{"compound": "C", "space_group": "Fd-3m", "system": "interstitial He at the Lomer edge dislocation, Burgers vector 1/2⟨110⟩, line along ⟨110⟩, glide plane (001), core structure: 5/7 ring, one defect per 10.1 Å of line", "method": "DFT (r2SCAN)", "remark": "this method missed its lab check in Si; the crystal between the cell's cores is strongly sheared", "defect–dislocation binding energy at EF = EV + 0.05 eV, positive for attraction [eV]": 3.51, "defect–dislocation binding energy at EF = EV + 3.5 eV, positive for attraction [eV]": 3.67}
{"compound": "gallium monoarsenide", "space_group": "F-43m", "system": "interstitial Ni at the Ga core of the Frank partial of vacancy type, Burgers vector 1/3⟨111⟩, line along ⟨110⟩, fault plane (111), lowest core structure found, one defect per 16.0 Å of line", "method": "dielectric-dependent r2SCAN hybrid on r2SCAN geometries", "remark": "the same calculation in r2SCAN missed its lab check in Si; includes the potential of a charged line, which depends on the cell", "defect–dislocation interaction energy at EF = Eg/2 above the VBM, attraction counted as positive, charge +1 at the core and 0 in bulk [eV]": 0.83}